Formula, Space group, System, Theory, Remark, Ionization energy [eV]
ordered In₀.₅Ga₀.₅N, No. 156, "(112̄0) slab, 6.6 Å film", HSE06@PBE, -, 6.10
ordered Cd₀.₈Hg₀.₂Te, No. 160, "(112̄0) slab, 4.6 Å film", PW91, -, 5.23
Bi₂SSeTe, No. 160, "sheet, 1 layer", HSE06@PBE, doubtful, 6.27
BiSbSe₃, No. 160, "sheet, 3 layers", r2SCAN, doubtful, 5.33
ordered Hf₀.₅Ti₀.₅O₂, No. 12, "(100) slab, 15.1 Å film", rSCAN, -, 6.28
Cd₂PCl, -, "(11-20) film, about 9 Å thick (on the ordered crystal's own axes), with Bi for the outermost P", PBEsol, -, 4.77
YScAlN3, P3m1, "(11-20) surface, 9.6 Å film", LDA, -, 3.50
In2GaAs2Sb, P3m1, "(11-20) surface, 4.4 Å film", LDA, -, 5.24
ordered Cd₀.₅Zn₀.₅Se, No. 160, "(112̄0) slab, 6.3 Å film", rSCAN, -, 6.01
antimony telluride (Sb₂Te₃), No. 62, "sheet, 1 layer", PBE+D3(BJ), -, 4.77
α-magnesium chloride, -, "sheet, 2 layers", HSE06@PBE, -, 9.18
wolframite-type ScTaO4, P2/c, "(001) surface, 10.2 Å film", LDA, -, 7.04